Computed values

La2Ir3Al5 [Ibam] by r2SCAN => D(EF) 0.50 per eV per atom
MgNiP [P-62m, no. 189] by r2SCAN => unscreened free-electron (Drude) plasma energy 3.91 eV, lowest of the three principal unscreened plasma energies 3.02 eV, lowest plasmon energy ħω_pl 1.80 eV, energy width of the transparent range above the plasmon 0.00 eV, solar absorptivity of the opaque material 53 %, visible transmittance T_vis at a film thickness of 10 nm 36 %
HgIn8 [I4/mmm] by r2SCAN => mean atoms-in-molecules (AIM) basin volume for Hg 27.3 Å^3, mean atoms-in-molecules (AIM) basin volume for In 25.7 Å^3
Sr4SiP4 [P4_2/nmc, no. 137] by r2SCAN+rVV10 => rigidity modulus 32.8 GPa, E 81.6 GPa, Poisson ratio (ν) 0.24, ρ 3.49 g/cm^3, K 53.2 GPa, elastic anisotropy index Aᵁ 0.20
Y6InAl2 [Immm, no. 71] by r2SCAN => C11 95.0 GPa, C12 30.1 GPa, C13 34.1 GPa, C22 91.4 GPa, C23 38.8 GPa, C33 91.5 GPa
RhPTe [Pbca, no. 61] by r2SCAN shifted to the HSE06 gap => index of refraction for a-polarized light (589 nm) 5.29, refractive index nb at 589 nm 5.39, refractive index n in the crystallographic c direction at λ = 589 nm 5.36
Ca2BiO2(AsO4) [Cmc21] by r2SCAN shifted to the HSE06 gap+SOC => index of refraction for a-polarized light (589 nm) 1.95, refractive index nb at 589 nm 1.89, refractive index n in the crystallographic c direction at λ = 589 nm 2.01
RbTl2CrBr6 [R-3, no. 148] by r2SCAN+U+rVV10 => electron effective mass 2.60 m_e
Pd5GaSi [P4/mmm, no. 123] by r2SCAN => mean atoms-in-molecules (AIM) basin volume for Pd 16.4 Å^3, mean atoms-in-molecules (AIM) basin volume for Ga 12.3 Å^3, mean atoms-in-molecules (AIM) basin volume for Si 9.8 Å^3
Fe2Al [I4_1/amd, no. 141] by r2SCAN => distance between the nearest iron and aluminum atoms 2.57 Å, dNN(Fe–Fe) 2.57 Å
Y8As3PS3 [R-3m] by r2SCAN => distance between the nearest yttrium and phosphorus atoms 2.77 Å, distance between the nearest yttrium and sulfur atoms 2.82 Å, distance between the nearest yttrium and arsenic atoms 2.83 Å
BaRh2Al5 [Immm, no. 71] by r2SCAN => formation energy from the elements -0.70 eV atom⁻¹